Nb3Co8Pt [P3m1], at 6 GPa / r²SCAN / DOS within ~0.4 eV of E$_F$ 1.101 states/eV per atom / electron spin polarization in an energy window around E$_F$ -28.23 % / maximum local spin moment 1.703 μB